DFT results

With BEEF-vdW on rev-vdW-DF2 geometries, we obtain for an ordered monolayer of the amine C8H19N (R-NH2 → RNH2*, R = octyl) on bare Cu(111) (5.21 molecules per nm², 2 per cell) (remark: not checked against measurements; not every molecule is bonded to the surface) a reaction energy per molecule (from the uncoated surface and the gas, negative if favourable) of -0.83 eV.
With r²SCAN, we obtain for N in an interstitial position in alpha-quartz O2Si (#154) (spin magnetic moments of 0 and 1 μB in charge states -1 and -2, respectively, metastable in charge state -1) (remark: a lower electronic state was found; one charge is never the lowest (negative U); one vibration describes it poorly; from an extrapolated curve; such barriers missed their lab check, and real ones can be far lower) a classical capture barrier from the configuration-coordinate curves (electron capture at charge -1) of 0.48 eV, a Marcus capture barrier (electron capture at charge -1) of 0.37 eV, a classical capture barrier from the configuration-coordinate curves (hole capture at charge -2) of 2.29 eV and a Marcus capture barrier (hole capture at charge -2) of 0.17 eV.
Calculations on dissociative electron attachment to gas-phase CH2ClI yielding Cl⁻ and CH2I with PBE0-D3(BJ)//ωB97X-D3(BJ) (remark: not checked against measurements) yield a thermochemical threshold energy at 0 K of -0.19 eV.
Calculations on the fragmentation of surface-bound SiI into adsorbed I and Si atoms on the Si-terminated (011) facet of IrSi (Miller indices for b < a < c) with RPBE//rev-vdW-DF2 (remark: an adsorbate has partly split) yield an activation barrier from the adsorbed reactant of 0.05 eV.
With harmonic transition-state theory on RPBE//rev-vdW-DF2, we obtain for N(CH3)2* + SiCl3* formation from SiCl3N(CH3)2* on the (210) plane of TiSi with a terminating Si layer (unit cell edges b < c < a) (remark: only an estimate, as no saddle converged) a log10 of the backward rate constant in s⁻¹ (300 °C, per site at unit coverages) of -2.7 and a log10 of the reaction probability per collision from the gas (300 °C) of -19.1.
With r2SCAN+rVV10, we obtain for AlHMe2 adsorbed on bare NiSi(010), in the setting Pnma, whose b is the shortest axis (coverage 0.89 per nm², reacted: split into AlCH4 (on Ni and Si) and CH3 (on Si), 1 Al-C bond opened) (remark: not checked against measurements; the thin slab distorts; counts from the monomer, though the vapour can be largely dimers; the surface is metastable, as it has a lower form; other products may be lower) a reactive adsorption energy from the gas (negative if exothermic) of -3.20 eV.
Calculations on GaN:Lu (8.33 cat%), layered hexagonal structure with the layers fixed flat (in-plane cell vectors of the wurtzite phase's (0001) plane scaled by -1% biaxial strain, one special quasi-random Ga44Lu4N48 cell) with r2SCAN+rVV10 (remark: not checked against measurements) yield a lattice constant a of 3.189 Å and a lattice constant c of 5.217 Å.
Calculations on the reaction CHCCHCHCHC* → CCHCHCHC* + CH* on Ru/Si-terminated CsCl-type RuSi(110) with harmonic transition-state theory on optB88-vdW//rev-vdW-DF2 (remark: the same calculation in rev-vdW-DF2 missed its lab check on barriers; the barrier may be too low, as DFT didn't follow the whole path) yield a log10 of the forward rate constant in s⁻¹ (200 °C) of -3.0, a log10 of the forward rate constant in s⁻¹ (300 °C) of -0.1, a log10 of the forward rate constant in s⁻¹ (400 °C) of 1.8 and a log10 of the backward rate constant in s⁻¹ (300 °C, per site at unit coverages) of 4.5.
Calculations on the C-N pair (interstitial C and interstitial N) in Ir (Fm-3m) (108-site supercell) with RPBE on rescaled r2SCAN geometries (remark: not checked against measurements; may not be converged with the cell's size) yield a binding energy (of the most stable configuration found, positive if they attract) of 0.047 eV.
With r2SCAN+rVV10, we obtain for a lone Pt atom on a free-standing graphene sheet with a 555777-type double vacancy (remark: this method missed its lab check) a binding energy (at its deepest site, against the free atom, positive if bound) of 2.71 eV, an energy relative to the free atom (at the transition state for passing through) of 0.16 eV, an energy relative to bulk Pt (at its deepest site) of 3.40 eV, an energy relative to bulk Pt (at the transition state for passing through) of 6.27 eV, an energy relative to an adatom on the pristine sheet (at its deepest site) of -0.96 eV and an energy relative to an adatom on the pristine sheet (at the transition state for passing through) of 1.91 eV.
With r2SCAN+rVV10, we obtain for the reaction Cl* + H* → HCl(g) (recombinative desorption) at facing atoms of two dimer rows (Si-Cl and Si-H) on otherwise clean Si(001)-(2×1) surface (surface cell area 2.36 nm²) (remark: not checked against measurements; a state with two lone dangling bonds may have a lower, spin-polarized form) a reaction energy (to the separated products) of 2.75 eV, a reaction energy (to the adsorbed products, before desorption) of 2.34 eV and a desorption energy of the gaseous product of 0.40 eV.
Calculations on an O atom (bonded to 2 In and 1 Zn; to 3 In and 1 Zn without the defect; 2.08 Å from the defect) at interstitial H (charge -1; as a hydroxyl; nearest metals Ga at 2.4 Å, In at 2.4 Å, Zn at 2.5 Å, Zn at 2.7 Å and In at 3.1 Å) in a-InGaZnO (In:Ga:Zn = 2:2:1) with HSE06 on r2SCAN geometries (remark: such values missed their lab check; a learned potential made the glass; metals trap two of the electrons, and in HSE06 such forms are almost never as stable as charge +1; includes a lasting rearrangement of the glass) yield a quadrupole coupling C_Q of ¹⁷O of 4.17 MHz.